## Pd-ended PdCoO<sub>2</sub>(0001) (delafossite structure) with a Ru(0001) overlayer
r2SCAN+rVV10 results
work of separation: 4.91 J/m²
work of adhesion (at most twice the metal's surface energy): 4.91 J/m²
contact angle: 59 degrees
spacing: 2.25 Å

## Ho(10-10) (P6<sub>3</sub>/mmc) on In<sub>2</sub>S<sub>3</sub>(001) (I4<sub>1</sub>/amd)
r2SCAN+rVV10 results
remark: this method failed a lab check: work of separation
work of separation: 3.04 J/m²

## In<sub>4</sub>Sn<sub>3</sub>O<sub>12</sub>(001) (P-1) on Li<sub>2</sub>Se(111) (Fm-3m)
r2SCAN+rVV10 results
work of separation: 1.11 J/m²
shortest distance across: 1.76 Å
interface dipole: 0.91 eV

## TaIr<sub>3</sub>(100) (Pm-3m) on B<sub>4</sub>C(010) (Cm)
r2SCAN+rVV10 results
remark: this method failed a lab check: work of separation
work of separation: 4.62 J/m²

## P4mm BaTiO3(100) on P63/mmc WSe2(0001)
r2SCAN+rVV10 results
work of separation: 0.52 J/m²
shortest distance across: 2.96 Å

## Pm-3m RuAl(110) on P-4m2 AlInP2(112) [zincblende (110)]
r2SCAN+rVV10 results
remark: this method failed a lab check: work of separation
work of separation: 2.36 J/m²

## Fm-3m LaSe(100) on R-3m BaSiF6(10-10)
r2SCAN+rVV10 results
remark: this method failed a lab check: work of separation
work of separation: 0.32 J/m²

## F-43m CdS(110) on F-43m BAs(110)
r2SCAN+rVV10 results
work of separation: 0.85 J/m²
shortest distance across: 1.92 Å
interface dipole: -0.50 eV